First-principles data

rhombohedral MoS₂ (shear strain of +2.25% between the [112̄0] and [0001] directions) was studied in rev-vdW-DF2 (remark: doubtful), where its electron band mass equals 0.65 m_0. In experiments on MoS2 (P63/mmc), the electron mass is 0.85 m_e (approximate, electron-doped surface layer, density of order 1e13 cm-2, ARPES).
Ge₂ZnO₃ in P2₁/m (in the Sn₂ZnO₃ lattice) was studied in HLE16, where its electron band mass equals 0.76 m_0.
Within DFT-LDA, CH₇P₇Se₄ in Pc (remark: doubtful) is found to have an electron band mass of 1.60 m_0.
Within rVV10, C₁₂H₁₆NiO₂S₈ in P1̄ (remark: doubtful) is found to have an electron band mass of 2.66 m_0.
Cd₂AlNS₂ in Cmc2₁ (in the Zn₂AlNS₂ lattice) was studied in DFT (r2SCAN), where its electron band mass equals 0.26 m_0.
Within DFT (r2SCAN), C₄H₇BrINS₂ in Cc is found to have an electron band mass of 4.92 m_0.
Within SCC-DFTB+LJ (tight binding), C₂₆H₃₄N₄ in P1̄ (external pressure of 2 GPa) (remark: doubtful) is found to have an electron band mass of 5.55 m_0.
Within DFT (PBEsol), Ba3ZrTi2O9 in Pmm2 (at 3 GPa) is found to have an electron band mass of 0.71 m_0.
MgMn₅Te₆ in P3m1 was studied in DFT (PBEsol) (remark: doubtful: the gap is so narrow that the bands may be inverted), where its electron band mass equals 2.46 m_0.
Within DFT (PBEsol), IrAsTe in Pca2₁ (-2.25% [010] uniaxial strain) is found to have an electron band mass of 0.64 m_0.
AgAlS₂ in P3m1 was studied in hybrid DFT (HSE06), where its electron band mass equals 0.22 m_0.
Within TPSS, Mg4Sn3GeN8 in P1 is found to have an electron band mass of 0.17 m_0.
Mg₂LaZnAs₃ in P6₃/mmc (in the Mg₂LaZnP₃ lattice) was studied in DFT (PBEsol) (remark: doubtful: the gap is so narrow that the bands may be inverted), where its electron band mass equals 0.38 m_0.
Ga₂AlSb₂As in C222₁ was studied in DFT (PBEsol), where its electron band mass equals 0.03 m_0.
CsInSe2 in C2/c was studied in DFT (r2SCAN) (remark: doubtful: two programs disagree under PBEsol), where its electron band mass equals 0.30 m_0.
Within BEEF-vdW, Ba₂Y₂O₄IBr in P4mm is found to have an electron band mass of 0.62 m_0.
C6H9N3S2 in P21 (+1.2% biaxial strain in the (001) plane) was studied in HSE06+D3(BJ), where its electron band mass equals 2.34 m_0.
Within DFT (PBEsol), KNaMnH₆ in P4/nmm is found to have an electron band mass of 1.99 m_0.
Within r2SCAN+rVV10, H₅NCl₂ in Imm2 (shear strain of +3.6% between the [010] and [001] directions) is found to have an electron band mass of 0.46 m_0.
Within DFT (r2SCAN), MgHg₂ZnTe₄ in Pmm2 (-1% [001] uniaxial strain) is found to have an electron band mass of 0.07 m_0.
Within rev-vdW-DF2, HfSn₂S₆ in C2/m is found to have an electron band mass of 0.67 m_0.
Within DFT (r2SCAN), Zn₂Sn₂SiO₈ in C2/m (in the Cd₂Sn₂SiO₈ lattice) is found to have an electron band mass of 0.28 m_0.
Within hybrid DFT (HSE06), AuInGeSe4 in I-4 (on the lattice of AgInGeSe4) is found to have an electron band mass of 0.14 m_0.
NiPtF₆ in R3̄ was studied in HISS, where its electron band mass equals 3.26 m_0.